First-principles data

Compound	Method	Remark	k_hop per path along the easiest direction (T = 25 °C) [s⁻¹]	k_hop per path along the easiest direction (T = 100 °C) [s⁻¹]	k_hop per path along the easiest direction (T = 250 °C) [s⁻¹]	k_hop per path along the easiest direction (T = 400 °C) [s⁻¹]
single adatom of Co on Cu(100) with one quarter of its top-layer sites taken by Ga	transition-state theory on PBEsol with r²SCAN+rVV10's prefactor	not checked against measurements; the added element's arrangement is assumed	0.050	31	47000	2.7e+06
single adatom of Co on Ta(110) with one quarter of its top-layer sites taken by Mg	transition-state theory on RPBE with r²SCAN+rVV10's prefactor	not checked against measurements; functionals disagree on its spin; the added element's arrangement is assumed	5.7e-12	3.7e-07	0.12	130